PBE predicts that a (0001) film of CrSn2 (about 7 Å thick, with W for the outermost Cr) has a spin polarisation near the Fermi level of -12.35 % and a largest spin moment on one atom of 3.422 μB.
PBE predicts that an antifluorite sodium telluride(1 1 0) slab (7.8 Å slab) has an ionization potential of 4.56 eV.
PBE gives a 3C-silver(0 0 1) slab (10.3 Å slab) a density of states within about 0.2 eV of the Fermi level of 0.250 states/eV per atom.
PBEsol gives a Va_S^{×} center in a sheet of niobium disulfide (NbS2) (calculated in a cell of 36 atoms) a height between the outermost atoms of 3.176 Å, a mean outward shift of the defect site's first shell of neighbours of 0.234 Å and a largest shift of a host atom of 0.552 Å.
PBE gives a L11 CuNi(11-20) slab (R-3m) (3.7 Å slab) (remark: doubtful: it includes the strain energy of another functional's geometry) a surface energy of 2.02 J/m2.
RPBE predicts that ZrTa2Si6 (C222) (remark: doubtful: it includes the strain energy of another functional's geometry) has a formation energy of -0.47 eV/atom.
PBEsol predicts that a Va_Si^{×} center in silicon carbide (SiC) (P63/mmc) (C-rich environment, 48 atoms per supercell) has a formation energy of 3.10 eV.
HSE06 predicts that a PbSe3Sn2(11-20) slab (P-3m1) (4.2 Å slab) has an ionization potential of 5.06 eV.
SCAN gives an AlAs5Ga2In2(0 1 0) slab (Cm) (6.1 Å slab) (remark: doubtful: it includes the strain energy of another functional's geometry) a surface energy of 0.70 J/m2.
PBEsol predicts that silica (SiO2) (C2/c) has a calculated widest gap near the Fermi level of 5.647 eV and a calculated gap between filled and empty levels of 5.647 eV. As measured, SiO2 (α-quartz, P3121) has a band gap of 8.9 eV.
PBEsol predicts that a vanadium-on-Ta substitution (3-fold site) in C3Nb2Ta2 (R3m) (site fraction 1/8) has a lattice constant a of 3.100 Å, a lattice constant c of 30.40 Å, a mean distance from the doped site to its 3 nearest neighbours of 2.015 Å and a change in volume per atom of -1.029 %.
PBEsol predicts that monoclinic AlGaO3 (C2/m) has a volume of 9.9 Å³/atom.
r2SCAN predicts that a Va_W^{×} center in Si6TaW2 (C2/m) (calculated in a cell of 27 atoms) has a mean outward shift of the defect site's first shell of neighbours of -0.062 Å and a largest shift of a host atom of 0.109 Å.
WC gives a Ga_Al center (14-fold site) in Al4CuNi3 (R-3m) (doped with 25% gallium) a density of states within about 0.4 eV of the Fermi level of 0.335 states/eV per atom.
PBE predicts that Y2Sc4AlN7 (Imm2) has a volume of 12.1 Å³/atom.
PBE+D3(BJ) gives a sheet of 1T-TaS2 (P-3m1) (3 layers) a density of states within about 0.2 eV of the Fermi level of 0.489 states/eV per atom.
PBEsol predicts that a neutral La vacancy in Mg2LaTe3F (P-6m2) (under +1.6% of biaxial strain in the (0001) plane (on the ordered crystal's own axes), 28-atom cell, from the pure elements) (remark: doubtful) has a formation energy of 6.97 eV.
PBEsol gives a Bi3Lu3NiPt2(0 1 0) slab (Imm2) (20.6 Å slab) a work function of 3.76 eV.
PBE predicts that C4Ge3Sn (Pm) has a lattice constant a of 5.786 Å, a lattice constant b of 3.335 Å and a lattice constant c of 6.009 Å.
HSE06@PBE gives a hexagonal lanthanum oxide(0001) slab (6.2 Å slab) an ionization potential of 6.75 eV.
HSE06 predicts that a two-dimensional structure of 1T-tin diselenide (P-3m1) (1L) has a calculated smallest direct gap of 1.803 eV. Measurements on bulk SnSe2 (CdI2 type, P-3m1) find a smallest direct gap of 1.97 eV (single crystal, 77 K, allowed direct transitions, optical absorption edge).
PBEsol gives an AuSb2Sn2(1 0 0) slab (Aea2) (6.6 Å slab) a calculated band gap of 0.00 eV.
PBE gives HfO14SnTi2Y4 (C2/m) a formation energy of -3.23 eV/atom.
PET-OMat-S (machine-learned potential) predicts that the (11-20) surface plane of barium hafnium sulfide (BaHfS3) (P3m1) (4.4 Å slab) has a surface energy of 0.05 J/m2.